- Si0.5Ge0.5(100) 2×1 with a single H bonded to each dimer atom, etch step (*Si)2(*SiH)GeH + Cl2(g) → (*Si)2GeHCl + *SiHCl (Cl2 breaking the Ge-Si dimer bond), initial bond lengths at one Ge site: Ge–H 1.54 Å, Ge–Si 2.40, 2.41, 2.44 Å, cell area 1.22 nm²: transition-state theory on RPBE//r2SCAN+rVV10 (remark: r2SCAN+rVV10 missed its lab check on barriers; a lower path may exist; one random arrangement of the alloy) common logarithm of the reaction frequency per free site in s⁻¹ at 25 °C, gas supplied at 1 Torr -5.0, common logarithm of the reaction frequency per free site in s⁻¹ at 250 °C, gas supplied at 1 Torr -1.6, common logarithm of the reaction frequency per free site in s⁻¹ at 600 °C, gas supplied at 1 Torr 0.4
- Cl-covered Si(111), reaction SiH3(g) + Cl* → SiH3Cl(g) (abstraction by a radical) at a surface Si atom, 1.15 nm² cell: transition-state theory on RPBE//r2SCAN+rVV10 (remark: r2SCAN+rVV10 missed its lab check on barriers; a barrierless path may exist) log10 of the number of barrier crossings per second per free site from the gas at 1 Torr and 400 °C 2.0, log10 of the number of barrier crossings per second per free site from the gas at 1 Torr and 600 °C 2.6, log10 of the number of barrier crossings per second per free site from the gas at 1 Torr and 800 °C 3.0, log10 of the number of barrier crossings per second per free site from the gas at 1 Torr and 1000 °C 3.3
- hydroxylated α-cristobalite SiO2(101) (4.9 OH/nm², single silanols), etch step (*O)3Si(NH2) + H2O(g) → (*O)2Si(NH2)(OH) + *OH (H2O breaking the Si-O back bond), 1.63 nm² surface cell: transition-state theory on HSE06-D3(BJ)//r2SCAN+rVV10 (remark: r2SCAN+rVV10 missed its lab check on barriers) decadic logarithm of the barrier-crossing frequency per vacant site in s⁻¹ from the gas at 1 Torr and 25 °C -18.3, decadic logarithm of the barrier-crossing frequency per vacant site in s⁻¹ from the gas at 1 Torr and 250 °C -9.8, decadic logarithm of the barrier-crossing frequency per vacant site in s⁻¹ from the gas at 1 Torr and 600 °C -5.2, log10 of the rate constant in s⁻¹ for reaction from the adsorbed state at 25 °C -16.2, log10 of the rate constant in s⁻¹ for reaction from the adsorbed state at 250 °C -4.2, log10 of the rate constant in s⁻¹ for reaction from the adsorbed state at 600 °C 2.2
- (100) crystal plane of beta-phase ZrF4, as a surface, ligand transfer F* + SiCl2(CH3)2 → Cl* + SiFCl(CH3)2, which hands Cl to a top Zr atom (originally bonded to 6 F), 1.54 nm² surface cell: transition-state theory on r2SCAN+rVV10 (remark: this method missed its lab check on barriers) common logarithm of the reaction frequency per free site in s⁻¹ at 150 °C, gas supplied at 1 Torr -3.0, common logarithm of the reaction frequency per free site in s⁻¹ at 250 °C, gas supplied at 1 Torr -2.5, common logarithm of the reaction frequency per free site in s⁻¹ at 350 °C, gas supplied at 1 Torr -2.1, log10 of the rate constant (s⁻¹) from the adsorbed state at 150 °C -0.4, log10 of the rate constant (s⁻¹) from the adsorbed state at 250 °C 2.0, log10 of the rate constant (s⁻¹) from the adsorbed state at 350 °C 3.6
- Ge(111), with one Cl on each top Ge atom, etch step (*Ge)3GeCl + H2O(g) → (*Ge)3Ge(OH) + HCl(g) (H2O replacing Cl), 1.25 nm² cell: transition-state theory on rev-vdW-DF2//r2SCAN+rVV10 (remark: r2SCAN+rVV10 missed its lab check on barriers) decadic logarithm of the barrier-crossing frequency per vacant site in s⁻¹ from the gas at 1 Torr and 25 °C -8.8, decadic logarithm of the barrier-crossing frequency per vacant site in s⁻¹ from the gas at 1 Torr and 250 °C -4.4, decadic logarithm of the barrier-crossing frequency per vacant site in s⁻¹ from the gas at 1 Torr and 600 °C -2.0, log10 of the rate constant in s⁻¹ for reaction from the adsorbed state at 25 °C -2.3
- AlN(10-10) with Al-NH2 and N-H surface groups, one on each top Al and N atom, reaction N-AlMe(OiPr)* + H → N-Al(OiPr)(CH2)* + H2 (hydrogen abstraction by a radical; following N-H* + AlMe2(OiPr) → N-AlMe(OiPr)* + CH4; the grafted Al is bonded to one N and one NH2 of the surface), 0.93 nm² surface cell: transition-state theory on r2SCAN+rVV10 (remark: not checked against measurements) log10 of the number of barrier crossings per second per free site from the gas at 1 Torr, 100 °C 5.5, log10 of the number of barrier crossings per second per free site from the gas at 1 Torr, 200 °C 5.4, log10 of the number of barrier crossings per second per free site from the gas at 1 Torr, 300 °C 5.4, log10 of the number of barrier crossings per second per free site from the gas at 1 Torr, 400 °C 5.4, log10 of the rate constant in s⁻¹ from the adsorbed state at 100 °C 10.5, log10 of the rate constant in s⁻¹ from the adsorbed state at 200 °C 11.0
- NH2/NH-terminated β-Si3N4(0001) (6.0 and 6.0 nm⁻², respectively), etch step (*N)2(*NH)Si(NH2) + HI(g) → (*N)2(*NH)SiI + NH3(g) (HI replacing NH2), 1.50 nm² surface cell: transition-state theory on HSE06-D3(BJ)//r2SCAN+rVV10 (remark: r2SCAN+rVV10 missed its lab check on barriers; a higher saddle may lie on the way; the saddle covers only a later part of the step; the saddle may be that of another motion) common logarithm of the reaction frequency per free site in s⁻¹ at 25 °C, gas supplied at 1 Torr -10.9, common logarithm of the reaction frequency per free site in s⁻¹ at 250 °C, gas supplied at 1 Torr -4.9, common logarithm of the reaction frequency per free site in s⁻¹ at 600 °C, gas supplied at 1 Torr -1.6, log10 of the rate constant in reciprocal seconds for surmounting the barrier from the start of the path, at 25 °C -20.7, log10 of the rate constant in reciprocal seconds for surmounting the barrier from the start of the path, at 250 °C -5.9, log10 of the rate constant in reciprocal seconds for surmounting the barrier from the start of the path, at 600 °C 2.1
- bare Cu(111), etch step HF(g) → F (on 3 Cu) + H (on 3 Cu) (HF breaking its H-F bond), 0.88 nm² cell: transition-state theory on rev-vdW-DF2//r2SCAN+rVV10 (remark: not checked against measurements) common logarithm of the reaction frequency per free site in s⁻¹ at 25 °C, gas supplied at 1 Torr -6.6, common logarithm of the reaction frequency per free site in s⁻¹ at 250 °C, gas supplied at 1 Torr -2.1, common logarithm of the reaction frequency per free site in s⁻¹ at 600 °C, gas supplied at 1 Torr 0.5, log10 of the rate constant (s⁻¹) from the adsorbed state at 25 °C -0.6
- bare Cu2O(111) surface, ligand transfer O* + SF4 → O-SF3* + F*, which hands F to a top Cu atom (originally bonded to 1 O), 1.24 nm² surface cell: transition-state theory on HSE06-D3(BJ)//r2SCAN+rVV10 (remark: not checked against measurements; a barrierless path may exist; much of the barrier may be the way back from a partly reacted state) common logarithm of the reaction frequency per free site in s⁻¹ at 150 °C, gas supplied at 1 Torr 2.1, common logarithm of the reaction frequency per free site in s⁻¹ at 250 °C, gas supplied at 1 Torr 2.0, common logarithm of the reaction frequency per free site in s⁻¹ at 350 °C, gas supplied at 1 Torr 2.0, log10 of the rate constant (s⁻¹) from the adsorbed state at 150 °C 2.7, log10 of the rate constant (s⁻¹) from the adsorbed state at 250 °C 4.6, log10 of the rate constant (s⁻¹) from the adsorbed state at 350 °C 5.9
- 4H-SiC(0001) with single-bilayer steps and hydrogen passivation everywhere but the reaction site, reaction C2H2(g) → C2H2* (addition to dangling bonds; one C atom bonds to each site) at an atom of a step's edge and a top atom bonded to it (bare C and bare Si), 2.62 nm² surface cell: transition-state theory on rev-vdW-DF2//r2SCAN+rVV10 (remark: r2SCAN+rVV10 missed its lab check on barriers) log10 of the number of barrier crossings per second per free site from the gas at 1 Torr, 1100 °C 4.3, log10 of the number of barrier crossings per second per free site from the gas at 1 Torr, 1350 °C 4.1, log10 of the number of barrier crossings per second per free site from the gas at 1 Torr, 1600 °C 4.0
- α-AlF3(01-12) with one added AlF3 unit, ligand transfer F* + SiCl3(CH3) → Cl* + SiFCl2(CH3), which hands Cl to the added Al atom (originally bonded to 5 F), 1.92 nm² cell: transition-state theory on HSE06-D3(BJ)//r2SCAN+rVV10 (remark: r2SCAN+rVV10 missed its lab check on barriers; a lower path may exist; the barrier may be largely the molecule's release from another site) common logarithm of the reaction frequency per free site in s⁻¹ at 150 °C, gas supplied at 1 Torr -10.5, common logarithm of the reaction frequency per free site in s⁻¹ at 250 °C, gas supplied at 1 Torr -8.4, common logarithm of the reaction frequency per free site in s⁻¹ at 350 °C, gas supplied at 1 Torr -7.0, log10 of the rate constant (s⁻¹) from the adsorbed state at 150 °C -6.7, log10 of the rate constant (s⁻¹) from the adsorbed state at 250 °C -3.1, log10 of the rate constant (s⁻¹) from the adsorbed state at 350 °C -0.7
- adsorbate-free Si(001)-(2×1) with one Sb atom immediately below the reaction site, reaction SiH4(g) → SiH3* + H* (dissociative adsorption) at the two atoms of one dimer (bare Si and bare Si), 2.36 nm² surface cell: transition-state theory on HSE06-D3(BJ)//r2SCAN+rVV10 (remark: r2SCAN+rVV10 missed its lab check on barriers; a barrierless path may exist; its electronic state is in doubt) log10 of the number of barrier crossings per second per free site from the gas at 1 Torr, 400 °C 2.7, log10 of the number of barrier crossings per second per free site from the gas at 1 Torr, 600 °C 2.8, log10 of the number of barrier crossings per second per free site from the gas at 1 Torr, 800 °C 2.9, log10 of the number of barrier crossings per second per free site from the gas at 1 Torr, 1000 °C 3.0, log10 of the rate constant in s⁻¹ from the adsorbed state at 400 °C 9.3, log10 of the rate constant in s⁻¹ from the adsorbed state at 600 °C 9.9